Mn2SnPb3 (#42) by r2SCAN meta-GGA (remark: doubtful: it includes the strain energy of another functional's geometry) => energy of mixing from MnSn2 and MnPb2 in the I4/mcm structure 27.03 meV/atom